DFT results

We ran r2SCAN on r2SCAN+rVV10 geometries on a surface Co atom (bonded to 7 Si, and to Si of the adsorbate; 0.4 Å below the adsorbate-free surface's top heavy atom) beside reacted SiH(NMe2)3 (split into C6H18N3Si (on Co and Si) and H (on Co)) on bare CoSi2(111) slab whose topmost trilayer is Si–Co–Si (adsorption density 0.91 nm⁻²) (remark: other products may be lower) and found that its ground-state Bader charge of Co is -1.25 e and its Bader charge on core-ionised Co, counting the hole's positive charge is -0.93 e.